Calculated properties

bcc W(001) / 4 atomic planes of rock-salt TiN(001) / bcc W(001) junction, bottom-up, ≤ 2.9% lattice strain, aligned close-packed directions by RPBE (remark: the same calculation in r2SCAN missed its lab check; an idealized interface) → work of adhesion (between the TiN and the upper W) 4.62 J/m²
Al-terminated θ-CuAl2(110) / one sheet of h-BN / Al-terminated θ-CuAl2(110) junction, layers listed bottom up, coincidence at 1:4:1 surface cells, strain ≤ 2.2%, successive twists 28° then 28° between close-packed directions, zigzag direction for the 2D sheet by r2SCAN+rVV10 (remark: the same calculation in r2SCAN missed its lab check; an idealized interface) → work of adhesion (between the h-BN and the upper CuAl2) 0.42 J/m²